Computed values

WC run on Cl3 Co1 Tl1 (P6_3/mmc, hexagonal), (10-10) facet, 17.6 Å film finished: magnetic moment per atom = 0.60 μB/atom
DFT (PBEsol) run on F2 Ni1 Pt1 (R-3m, rhombohedral) finished: magnetic moment per atom = 0.50 μB/atom
MS0 run on In2CrTeO8 (Cmmm), (010) surface, 3.4 Å film finished: magnetic moment per atom = 0.17 μB/atom
PBEsol+SOC run on rock-salt PuSb, (001) facet, 6.2 Å film finished: magnetic moment per atom = 2.35 μB/atom
hybrid DFT (HSE06) run on Pt4In, (100) film, about 9 Å thick ({310} on the underlying cubic axes), with Ni for the outermost Pt finished: magnetic moment per atom = 0.27 μB/atom
HSE12s run on Fe3 Mn1 Ni1 (R3m, rhombohedral), (11-20) facet, 4.8 Å film finished: magnetic moment per atom = 2.90 μB/atom
DFT (PBEsol) run on Cr2Rh2C, (10-11) film, about 9 Å thick (on the ordered crystal's own axes) finished: magnetic moment per atom = 0.13 μB/atom
DFT (LDA) run on Co3 Ir1 Ni1 (R3m, rhombohedral), (11-20) facet, 7.7 Å film finished: magnetic moment per atom = 1.15 μB/atom
hybrid DFT (HSE06) run on Co5 Fe1 Ni12 (Cmmm, orthorhombic), (010) facet, 10.5 Å film (remark: doubtful: the cells may be in different spin or electronic states, so their differences needn't come from the stated change) finished: magnetic moment per atom = 1.32 μB/atom
DFT (PBEsol) run on Al5 Co1 Ir4 (P4/mmm, tetragonal), (110) facet, 8.4 Å film finished: magnetic moment per atom = 0.01 μB/atom
hybrid DFT (HSE06) run on MnBeSe2 (P-4m2) finished: magnetic moment per atom = 1.25 μB/atom
optPBE-vdW run on U2PN2 (P-3m1), (10-11) surface, 8.7 Å film finished: magnetic moment per atom = 0.55 μB/atom
DFT (r2SCAN) run on Fe1 Ni3 (P4/nmm, tetragonal), (100) facet, 7.3 Å film finished: magnetic moment per atom = 1.29 μB/atom
DFT (PBEsol) run on Y2Co2Ga (Cmmm), (100) surface, 3.7 Å film finished: magnetic moment per atom = 0.13 μB/atom
rVV10 run on Co2 Mn1 Se6 (C2/m, monoclinic), isolated sheet, 1 layer finished: magnetic moment per atom = 0.30 μB/atom
hybrid DFT (HSE06) run on Al4 Co3 Mn1 (P4/mmm, tetragonal), (110) facet, 4.0 Å film finished: magnetic moment per atom = 1.12 μB/atom
AM05 run on double perovskite La2FeCoO6 (R-3, rhombohedral) finished: magnetic moment per atom = 0.50 μB/atom
EV93 run on Co1 Fe6 Ni5 Pt2 (Amm2, orthorhombic) finished: magnetic moment per atom = 1.58 μB/atom
DFT (r2SCAN) run on O6 Ti2 W1 (P-31m, trigonal), (10-10) facet, 4.3 Å film finished: magnetic moment per atom = 0.22 μB/atom
DFT (r2SCAN) run on Cu1 Ge2 Mn5 (Amm2, orthorhombic) finished: magnetic moment per atom = 1.71 μB/atom
vdW-DF run on Co4 Cu1 Ni1 (P3m1, trigonal), (11-20) facet, 6.1 Å film finished: magnetic moment per atom = 1.26 μB/atom
HSE03 run on cotunnite-type EuCl2, (010) facet, 8.8 Å film finished: magnetic moment per atom = 2.33 μB/atom
hybrid DFT (HSE06) run on Mo2 Rh1 Ta3, slab cut parallel to the (010) plane, about 13 Å thick ({110} on the underlying cubic axes), with Cr for the outermost Mo finished: magnetic moment per atom = 0.35 μB/atom
DFT (PBEsol) run on CoPtCu (P4mm), (110) surface, 7.6 Å film finished: magnetic moment per atom = 0.65 μB/atom
DFT (r2SCAN) run on U2O2Te (I4/mmm), (101) surface, 11.1 Å film finished: magnetic moment per atom = 1.20 μB/atom
DFT (LDA) run on As1 Mn2 P1 (Pmn2_1, orthorhombic) finished: magnetic moment per atom = 0.76 μB/atom
DFT (r2SCAN) run on Co1 Ni2 (Immm, orthorhombic), (001) facet, 7.3 Å film finished: magnetic moment per atom = 1.10 μB/atom
DFT (PBEsol) run on Fe2 Ni7 (P-31m, trigonal), (0001) facet, 6.0 Å film finished: magnetic moment per atom = 1.12 μB/atom
DFT (PBEsol) run on Rh, (0001) film, about 13 Å thick, with Ni for the outermost Rh finished: magnetic moment per atom = 0.34 μB/atom
rVV10 run on Pt3 Se5 Te5 V2 (Cm, monoclinic) finished: magnetic moment per atom = 0.14 μB/atom
r2SCAN+rVV10 run on Co1 Ni4 Pt4 (I4/mmm, tetragonal) finished: magnetic moment per atom = 0.76 μB/atom
hybrid DFT (HSE06) run on SmNi2Ge2 (I4/mmm), (100) surface, 4.1 Å film finished: magnetic moment per atom = 1.22 μB/atom